Simulation summary

[transition-state theory on optB88-vdW//r²SCAN+rVV10] amorphous SiO2 with 4.1 OH per nm², reaction O-H* + RuCpEt(CO)2 → O-RuEt(CO)2* + CpH (RuCpEt(CO)2 = dicarbonyl(cyclopentadienyl)(ethyl)ruthenium) at a full inhibitor layer of (dimethylamino)trimethylsilane (bound by SiMe3(NMe2) + H* → SiC3H9* + C2H7N; 2.8 per nm²), 1.45 nm² cell, gas at 10 Pa (remark: not checked against measurements; a higher saddle may lie on the way; an unconfirmed saddle; one patch of a glass that a learned potential made; the separated products may be too high; the slab has a lower form; with estimated vibrations): log10(net TOF / s⁻¹) at 150 °C, without competing reactions = -30.1, log10(net TOF / s⁻¹) at 250 °C, without competing reactions = -24.7, log10(net TOF / s⁻¹) at 350 °C, without competing reactions = -21.1
[transition-state theory on r²SCAN+rVV10] amorphous Si3N4 with F and NH surface densities of 4.3 and 4.3 nm⁻², respectively, reaction F* + MoCl5 → Cl* + MoFCl4, 1.16 nm² periodic slab, gas held at 10 Pa (remark: this method missed its lab check on sticking probabilities; a lower path may exist; its edge-sharing tetrahedra may be unusually reactive; one patch of a glass that a learned potential made; the slab has a lower form; with estimated vibrations): log10(net TOF / s⁻¹) at 150 °C, without competing reactions = -7.0, log10(net TOF / s⁻¹) at 250 °C, without competing reactions = -5.8, log10(net TOF / s⁻¹) at 350 °C, without competing reactions = -5.0, log10(net TOF / s⁻¹) at 450 °C, without competing reactions = -4.3